DFT results

Formula & Symmetry & System & Theory & Result \\
\hline
YGaN$_{2}$ & P$\bar{4}$m2 & biaxially strained by -1% in the (001) plane & GW (G₀W₀@PBEsol) & calculated minimum vertical band gap 2.672 eV \\
InAl$_{2}$P$_{2}$As & I$\bar{4}$m2 & - & PBEsol & C$_{13}$ 57.68 GPa; C$_{33}$ 107.9 GPa; C$_{44}$ 50.51 GPa; Voigt-Reuss-Hill Poisson ratio ν$_{VRH}$ 0.280; Vickers hardness H$_{V}$ from an empirical formula 5.853 GPa; longitudinal acoustic velocity (polycrystalline average) 5.847 km/s \\